MgHg3Te4 (magnesium mercury telluride) (space group P-43m) by RPBE → energy of mixing ΔE_mix (reference states: MgTe and HgTe, both in space group F-43m) -0.061 meV per atom
MgHgTe2 (space group P-4m2) by PET-OMat-S (machine-learned potential) → energy of mixing ΔE_mix (reference states: MgTe and HgTe, both in space group F-43m) 9.940 meV per atom